We ran a learned potential, on a structure that it relaxed and DFT didn't on Sn2Zr6O (space group P4/mnc) (partner: MgO(001), face: (0 0 1)) and found that its work of adhesion at the interface with MgO(001) by machine-learned force field (MLFF-optimised geometry, not DFT-optimised) is 2.01 J m⁻² and its ratio of work of adhesion to work of cohesion for the interface with MgO(001) (relaxed and evaluated with a machine-learning interatomic potential, without DFT relaxation) is 0.59.